Calculated properties

InGaZnO4 in non-crystalline form, reaction In-O + H2 → In-H + H-O of one molecule with one In-O bond, at one 2.09 Å bond picked for a low transition state, with the attacked In bonded to 5 O, and the leaving O to 1 Zn and 2 In at angles of 93° and 132° to the bond, before the molecule comes by r2SCAN+rVV10 (remark: a learned potential made the glass) => Bader charge on the attacked In atom 1.92 e, Bader effective charge of the departing O atom -1.24 e
In2O3 in non-crystalline form, reaction In-O + CH3OH → In-OCH3 + H-O of one molecule with one In-O bond, at one 2.24 Å bond picked for a low transition state, with the attacked In bonded to 5 O, and the leaving O to 4 In at angles of 97°, 101° and 135° to the bond, before the molecule comes by r2SCAN+rVV10 (remark: a learned potential made the glass) => Bader charge on the attacked In atom 1.89 e, Bader effective charge of the departing O atom -1.28 e